Calculated properties

With DD-r2SCANH, we obtain for tetragonal PGaO2S (#99) a calculated minimum vertical band gap of 2.320 eV.
Calculations on orthorhombic Ca2Zn2AsS2Cl (#44) with r2SCAN meta-GGA yield a calculated minimum vertical band gap of 0.986 eV.
Calculations on tetragonal Cu2CaGeTe4 (#121) (-1.6% biaxial strain in the (100) plane) with GAM yield a calculated minimum vertical band gap of 0.596 eV.
Calculations on Hf2N2O (I4/mmm) with HSE06 hybrid DFT yield a calculated minimum vertical band gap of 3.370 eV.
With DD-RSH-CAM+SOC, we obtain for monoclinic Ba2LaNbO6 (#12) (-1% uniaxial strain along [010]) a calculated minimum vertical band gap of 5.869 eV.
Calculations on KGaO2 (P63/mmc) with GGA-PBEsol yield a calculated minimum vertical band gap of 3.382 eV.
Calculations on rhombohedral CdZn3Se2Te2 (#160) with DSH yield a calculated minimum vertical band gap of 1.201 eV.
Calculations on orthorhombic RbBa2TaO5 (#71) (on the lattice of RbSr2TaO5) with HSE06 hybrid DFT yield a calculated minimum vertical band gap of 5.060 eV.
Calculations on Cs2CdCl3I (I4mm) with r2SCAN+D3(BJ) yield a calculated minimum vertical band gap of 3.193 eV.
Calculations on rhombohedral CaCd3ZnTe5 (#160) with SOGGA yield a calculated minimum vertical band gap of 0.884 eV.
Calculations on cubic NaLi2Sb (#225) with MS2 yield a calculated minimum vertical band gap of 2.347 eV.
Calculations on tetragonal Pb2AlNbO6 (#87) with HSE06 hybrid DFT yield a calculated minimum vertical band gap of 3.739 eV, a hole conductivity effective mass (directional harmonic mean) of 0.425 m_e, a polycrystalline shear modulus in the Voigt-Reuss-Hill approximation of 98.51 GPa, a modulus of elasticity (Hill average) of 251.8 GPa, a single-crystal elastic constant C11 of 290.1 GPa and a single-crystal elastic constant C12 of 138.7 GPa.
With GGA-PBEsol, we obtain for rhombohedral K3SbTe3 (#160) a calculated minimum vertical band gap of 0.728 eV.
Calculations on orthorhombic ordered Ba0.75Ca0.25Te (#65) with r2SCAN meta-GGA yield a calculated minimum vertical band gap of 1.943 eV.
Calculations on rhombohedral SrPb3S4 (#166) (+1% uniaxial strain along [1-100]) with Hartree-Fock+SOC yield a calculated minimum vertical band gap of 5.983 eV.
Calculations on tetragonal ordered Cd0.75Zn0.25Se (#121) with r2SCAN0 yield a calculated minimum vertical band gap of 2.602 eV.